DFT results

We ran SCAN on CaMgInZn₄ (space group I4̄m2) (remark: doubtful: it includes the strain energy of another functional's geometry) and found that its enthalpy of mixing ΔH_mix from the I4/mmm end members CaMg₂Zn₄ and CaIn₂Zn₄ is -43.60 meV atom⁻¹.